- ordered Ba0.5Ca0.5TiO3 in No. 225, +1.2% biaxial strain in the (001) plane: PET-OMat-S+D3(BJ) (machine-learned potential) strain energy per atom 3.710 meV/atom, average in-plane stress (σ_xx + σ_yy)/2 (tensile > 0) 3.962 GPa
- rhodochrosite (manganese(II) carbonate), -3% biaxial strain in the (0001) plane: PET-OMat-S (machine-learned potential) strain energy per atom 12.93 meV/atom, average in-plane stress (σ_xx + σ_yy)/2 (tensile > 0) -6.239 GPa
- ordered HgSe0.4Te0.6 in No. 160, +3% biaxial strain in the (001) plane: SevenNet-l3i5 (machine-learned potential) strain energy per atom 12.71 meV/atom, average in-plane stress (σ_xx + σ_yy)/2 (tensile > 0) 1.905 GPa
- AuSn2 in I4/mmm, -2.4% biaxial strain in the (001) plane: DFT-PBEsol strain energy per atom 8.404 meV/atom, average in-plane stress (σ_xx + σ_yy)/2 (tensile > 0) -2.269 GPa
- Co2PtPd2Ni3 in No. 25, +4.5% shear strain between [001] and [100]: PET-OMat-S (machine-learned potential) strain energy per atom 8.677 meV/atom, shear stress τ 4.876 GPa
- scandium aluminate (ScAlO3) in No. 161, -3.6% uniaxial strain along [0001]: SevenNet-l3i5+D3(BJ) (machine-learned potential) strain energy per atom 8.124 meV/atom, longitudinal stress in uniaxial tension (+) or compression (−) -7.144 GPa
- KZnP in P63/mmc, +1% biaxial strain in the (0001) plane: PBE+D4 strain energy per atom 2.028 meV/atom, average in-plane stress (σ_xx + σ_yy)/2 (tensile > 0) 1.397 GPa
- Pb4Zr2Sb2O13 in No. 44, -1.2% uniaxial strain along [100]: PET-OMat-S (machine-learned potential) strain energy per atom 1.181 meV/atom, longitudinal stress in uniaxial tension (+) or compression (−) -2.131 GPa
- scandium niobate (ScNbO4) in No. 65, +4.5% shear strain between [001] and [100]: CHGNet 0.3.0+D3(BJ) (machine-learned potential) strain energy per atom 6.628 meV/atom, shear stress τ 4.048 GPa
- KBiZr2O6 in No. 12, +1.5% biaxial strain in the (010) plane: MACE-MPA-0 (machine-learned potential) strain energy per atom 4.343 meV/atom, average in-plane stress (σ_xx + σ_yy)/2 (tensile > 0) 2.445 GPa
- cubic Ca3PCl3, +3.6% shear strain between [110] and [001]: DFT-PBE strain energy per atom 2.383 meV/atom, shear stress τ 0.793 GPa
- NaLi2F3 in P2/m, +0.5% biaxial strain in the (010) plane: DFT-PBEsol strain energy per atom 0.035 meV/atom, average in-plane stress (σ_xx + σ_yy)/2 (tensile > 0) 0.641 GPa
- ordered ZnS0.1Se0.8Te0.1 in No. 8, -2% biaxial strain in the (001) plane: PBE+D3(BJ) strain energy per atom 6.079 meV/atom, average in-plane stress (σ_xx + σ_yy)/2 (tensile > 0) -2.147 GPa
- ordered WS0.5Se1.5, ultrathin sheet, +3% uniaxial strain in its plane, at right angles to a shortest lattice vector: PET-OMat-S (machine-learned potential) strain energy per atom 9.309 meV/atom, uniaxial membrane stress (negative in compression) 3.145 N/m
- Hf2ZrNiSi4 in No. 6, +2% uniaxial strain along [010]: MACE-MPA-0 (machine-learned potential) strain energy per atom 2.893 meV/atom, longitudinal stress in uniaxial tension (+) or compression (−) 2.818 GPa
- Ba2ZrPbO6 in No. 123, +1.5% uniaxial strain along [001]: PW91 strain energy per atom 2.302 meV/atom, longitudinal stress in uniaxial tension (+) or compression (−) 3.012 GPa
- ordered Hf0.25Ti0.75N in No. 12, +4.5% biaxial strain in the (001) plane: GFN1-xTB (tight binding) strain energy per atom 42.63 meV/atom, average in-plane stress (σ_xx + σ_yy)/2 (tensile > 0) 14.31 GPa
- ordered W0.5Mo0.5SSe in No. 164, +1% uniaxial strain along [1-100]: PET-MAD-S 1.6+D3(BJ) (machine-learned potential) strain energy per atom 1.202 meV/atom, longitudinal stress in uniaxial tension (+) or compression (−) 1.953 GPa
- Na4B2O5 in No. 15, -1% biaxial strain in the (100) plane: PET-MAD-S 1.6 (machine-learned potential) strain energy per atom 0.633 meV/atom, average in-plane stress (σ_xx + σ_yy)/2 (tensile > 0) -0.968 GPa
- ordered Hf0.25Ti0.25Zr0.5O2 in No. 111, -2% uniaxial strain along [001]: optB88-vdW strain energy per atom 4.747 meV/atom, longitudinal stress in uniaxial tension (+) or compression (−) -6.714 GPa
- ordered Ge1.5Si1.5N4 in No. 5, -3% biaxial strain in the (001) plane: MACE-MPA-0 (machine-learned potential) strain energy per atom 28.75 meV/atom, average in-plane stress (σ_xx + σ_yy)/2 (tensile > 0) -14.91 GPa
- Ti5Al2C3 in No. 166, +1% uniaxial strain along [0001], other dimensions held: PET-MAD-S 1.6 (machine-learned potential) strain energy per atom 1.185 meV/atom, longitudinal stress in uniaxial tension (+) or compression (−) 2.865 GPa
- ordered Ge0.5Si0.5O2 in No. 4, +1% uniaxial strain along [100]: MACE-MPA-0+D3(BJ) (machine-learned potential) strain energy per atom 0.213 meV/atom, longitudinal stress in uniaxial tension (+) or compression (−) 0.435 GPa
- LiSrTiH6 in No. 216, -3% uniaxial strain along [111]: PET-OMat-S+D3(BJ) (machine-learned potential) strain energy per atom 1.941 meV/atom, longitudinal stress in uniaxial tension (+) or compression (−) -1.641 GPa